Simulation summary

crystal; symmetry; system; theory; remark; formation energy [eV/atom]; experimental value
Np3Te4; I-43d; -; vdW-DF2; doubtful: it includes the strain energy of another functional's geometry; -0.86; -
Al4 As1 Ga2 N5; Cm; -; LDA; doubtful: it includes the strain energy of another functional's geometry; -1.25; -
Ag1 Ir1 S4; P2/m; -; PBEsol; -; -0.26; -
S5 Te1 Ti3; P31m; -; rev-vdW-DF2; -; -1.34; -
SrTe3; P-421m; -; vdW-DF3-opt2; -; -0.83; -
Eu1 Ge1 Tc1; Pnma; -; PBE+U; -; -0.11; -
Co1 Nb5 Pt1 Ru5; Imm2; -; OFR2; doubtful: it includes the strain energy of another functional's geometry; -0.25; -
ordered Mg₀.₄Zn₀.₆S₀.₄Te₀.₆; R3m; -; TM; doubtful: it includes the strain energy of another functional's geometry; -0.68; -
Li2SnO3; Cmc21; -; r²SCAN; doubtful: it includes the strain energy of another functional's geometry; -1.91; -
Cu2 Na1 Se4 V1; P-42m; -; r²SCAN; -; -0.74; -
Ni1 Pt2 Ti3; R3m; -; PBEsol; -; -0.36; -
Ti3C2; P-3m1; -; RPA@r²SCAN; -; -0.77; -
Al1 C4 Hf1 Ta2; P1; P1 ordering, 58% unlike pairs; r²SCAN; -; -0.61; -
Ba1 Cu2 Hg1 P2; P-3m1; -; OFR2; -; -0.33; -
InVO₄ (indium vanadate); I4₁/a; -; r²SCAN; -; -2.26; -
ordered Ga₀.₅Al₀.₅P₀.₅As₀.₅; Cm; -; r²SCAN; -; -0.58; -
Ir1 Sc3 Zn2; P4/mmm; -; LDA; -; -0.61; -
ordered Ti₂Sn₀.₅Si₀.₅N; P-6m2; -; PET-OMat-S (machine-learned potential); -; -1.17; -
C1 Lu3 P1; Cmcm; -; BLYP; doubtful: it includes the strain energy of another functional's geometry; -0.83; -
SnTe; F-43m; -; SCAN; doubtful: it includes the strain energy of another functional's geometry; 0.09; SnTe (Fm-3m): formation enthalpy = -0.315 eV/atom (298 K)
AgAlTe₂ (silver aluminum telluride); Pna2₁; -; HSE06; -; -0.50; -
ordered CuCo₄In₂.₅Ga₀.₅; I4/mmm; -; PBEsol; -; 0.12; -
MgZrIrIn; F-43m; -; r²SCAN+rVV10; -; -0.58; -
Cu3 Mo1; Pmmn; -; mBEEF; doubtful: it includes the strain energy of another functional's geometry; 0.37; -